Q: What does HSE06 give for Zn on Hf's site in 1T-HfS2 in P-3m1 (with the pure elements as reservoirs) (remark: a hybrid suits this metal reservoir poorly; not checked against measurements)?
A: The formation energy for E<sub>F</sub> in the middle of the band gap is 5.14 eV, the equilibrium charge state for a mid-gap Fermi level is -2 e, the formation energy at the VBM for charge state 0 is 5.82 eV and the formation energy at the VBM for charge state -2 is 6.98 eV.

Task: estimate the rev-vdW-DF2 with HSE06 band edges result for Ru at an interstitial site (Ru<sub>i</sub>) in alpha-diarsenic tritelluride (μ<sub>i</sub> = μ<sub>i</sub>(pure element) for every species) (remark: a lower state may be missing; not checked against measurements).
Answer: formation energy for E<sub>F</sub> in the middle of the band gap 0.75 eV and equilibrium charge state for a mid-gap Fermi level 2 e

Q: What does rev-vdW-DF2 with HSE06 band edges give for Te replacing As (Te<sub>As</sub>) in aluminium arsenide (AlAs) (μ<sub>i</sub> = μ<sub>i</sub>(pure element) for every species) (remark: not checked against measurements)?
A: The formation energy for E<sub>F</sub> in the middle of the band gap is 0.52 eV and the equilibrium charge state for a mid-gap Fermi level is 1 e.

Task: estimate the HSE06 result for Pt at an interstitial site (Pt<sub>i</sub>) in h-boron nitride (μ<sub>i</sub> = μ<sub>i</sub>(pure element) for every species) (remark: a lower state may be missing; a hybrid suits this metal reservoir poorly; not checked against measurements).
Answer: formation energy for E<sub>F</sub> in the middle of the band gap 3.97 eV, equilibrium charge state for a mid-gap Fermi level 0.00 e, formation energy at the VBM for charge state +2 2.44 eV, formation energy at the VBM for charge state +1 2.67 eV, formation energy at the VBM for charge state 0 3.97 eV and formation energy at the VBM for charge state -2 12.91 eV

Task: estimate the rev-vdW-DF2 with HSE06 band edges result for Al at an interstitial site (Al<sub>i</sub>) in hexagonal lanthanum sesquioxide (μ<sub>i</sub> = μ<sub>i</sub>(pure element) for every species) (remark: a lower state may be missing; not checked against measurements).
Answer: formation energy for E<sub>F</sub> in the middle of the band gap 0.14 eV and equilibrium charge state for a mid-gap Fermi level 3 e

Task: estimate the rev-vdW-DF2 with HSE06 band edges result for Er replacing Ti (Er<sub>Ti</sub>) in rutile titanium(IV) oxide in No. 136 (μ<sub>i</sub> = μ<sub>i</sub>(pure element) for every species) (remark: the guest's 4f shell is frozen; not checked against measurements).
Answer: formation energy for E<sub>F</sub> in the middle of the band gap 0.84 eV and equilibrium charge state for a mid-gap Fermi level -1 e

Q: What does rev-vdW-DF2 with HSE06 band edges give for Ta replacing In (Ta<sub>In</sub>) in indium monoantimonide (InSb) (μ<sub>i</sub> = μ<sub>i</sub>(pure element) for every species) (remark: an unsure finite-size correction; not checked against measurements)?
A: The formation energy for E<sub>F</sub> in the middle of the band gap is 2.49 eV and the equilibrium charge state for a mid-gap Fermi level is 1 e.

Q: What does HSE06 give for interstitial Pt in zinc-blende InP in F-43m (with the pure elements as reservoirs) (remark: a lower state may be missing; a hybrid suits this metal reservoir poorly; not checked against measurements)?
A: The formation energy for E<sub>F</sub> in the middle of the band gap is 1.22 eV, the equilibrium charge state for a mid-gap Fermi level is 0.00 e, the formation energy at the VBM for charge state +1 is 0.83 eV and the formation energy at the VBM for charge state 0 is 1.22 eV.